Computed values

At the HSE06 level, GaSc<sub>2</sub>InO<sub>6</sub> in R3 (remark: doubtful: it includes the strain energy of another functional's geometry) shows a mixing energy relative to GaIn<sub>3</sub>O<sub>6</sub> and GaSc<sub>3</sub>O<sub>6</sub> in the R3 structure of 9.069 meV atom⁻¹.